Simulation summary

With DFT (r2SCAN), we obtain for H interstitial near the amorphous HfO2/amorphous In2O3 interface (6.8 Å into the amorphous In2O3 from interface 2, bonded to 1 O at charge +1, bonded to 2 In at charge -1) (remark: one site in one model; one charge is only metastable; not converged with the cell's size; the same calculation in HSE06 missed its lab check) a transition level above valence band of amorphous In2O3 (+1/0) of 5.09 eV.